Task: estimate the GGA-PBEsol result for ZnSiO3 (space group No. 2).
Answer: static dielectric constant 6.6

Task: estimate the GGA-PBEsol result for Na2CaCl4 (space group No. 65).
Answer: static dielectric constant 5.4

Q: What does GGA-PBEsol give for Lu2BiAsO8 (space group C2) (+2.4% biaxial strain in the (001) plane, other dimensions held) (remark: doubtful)?
A: The static dielectric constant is 20.8.

Experiment gives unstrained Si3N4 (α, P31c) a static permittivity of 7.68 (CVD, at 35 GHz, density 3.15 g/cm3).
Task: estimate the r²SCAN result for alpha-Si3N4 (space group P31c) (+4.5% shear strain between [0001] and [11-20]).
Answer: static dielectric constant 7.7

Q: What does r²SCAN give for ordered KLiSe0.5Te0.5 (space group No. 99) (-1.2% strain applied along the [110] axis)?
A: The static dielectric constant is 8.1.

Task: estimate the r²SCAN result for SiN2 (space group Pa-3) (+2% uniaxial strain along [111]).
Answer: static dielectric constant 11.0

Task: estimate the r²SCAN result for ordered Al0.75Ga0.25P0.5As0.5 (space group No. 38) (-1.6% strain applied along the [100] axis).
Answer: static dielectric constant 10.4

In experiments on unstrained AlSb (F-43m), the static permittivity is 11.21 (300 K, from infrared measurement).
Task: estimate the GGA-PBEsol result for AlSb (space group No. 216) (under biaxial strain of +1.5% in the (110) plane, other dimensions fixed) (remark: doubtful).
Answer: static dielectric constant 13.8

Task: estimate the r²SCAN result for NaLiSrSe2 (space group No. 156).
Answer: static dielectric constant 9.6

Q: What does r²SCAN give for SrH2PbO2BrCl (space group Cm) (+3% uniaxial strain along [100], other dimensions held)?
A: The static dielectric constant is 13.2.

Q: What does GGA-PBEsol give for BaS3 (space group No. 41) (remark: doubtful)?
A: The static dielectric constant is 9.8.

Task: estimate the r2SCAN+D4 result for Ba2LaAgF8 (space group No. 139).
Answer: static dielectric constant 9.4

Task: estimate the GGA-PBEsol result for CsKZrF6 (space group No. 149).
Answer: static dielectric constant 6.4

Q: What does GGA-PBEsol give for Rb2ScInI2Br4 (space group No. 2)?
A: The static dielectric constant is 12.7.

Task: estimate the r²SCAN result for PbB2SiO6 (space group R-3) (on the lattice of PbB2GeO6).
Answer: static dielectric constant 25.3

Task: estimate the r²SCAN result for LaYO4 (space group No. 1) (biaxial ε_∥ = +1.5%, (010) plane).
Answer: static dielectric constant 15.3

Task: estimate the r²SCAN result for Cs2CaH2F2 (space group No. 139) (pressurized to 4 GPa).
Answer: static dielectric constant 6.8

When unstrained CaO (Fm-3m) is measured, the static permittivity is 11.8 (ceramic, at 1 MHz).
Q: What does DFT-LDA give for rock-salt CaO (space group No. 225) (biaxial ε_∥ = -1.6%, (111) plane)?
A: The static dielectric constant is 14.0.

Q: What does r²SCAN give for Lu2Hf2O7 pyrochlore?
A: The static dielectric constant is 58.0.

Task: estimate the r²SCAN result for stannite Ag2ZnSiSe4 (remark: doubtful).
Answer: static dielectric constant 10.0

Task: estimate the GGA-PBEsol result for Cs2PtF4Cl2 (space group No. 139) (-1% strain applied along the [001] axis).
Answer: static dielectric constant 7.1

Q: What does r²SCAN give for YScNb2O8 (space group No. 82)?
A: The static dielectric constant is 26.4.

Task: estimate the r2SCAN+D3(BJ)-ATM result for ordered In0.5Ga0.5BN2 (space group No. 38) (+1.2% strain applied along the [010] axis).
Answer: static dielectric constant 36.1

Q: What does GGA-PBEsol give for NbRhSi (space group No. 216) (remark: doubtful)?
A: The static dielectric constant is 31.3.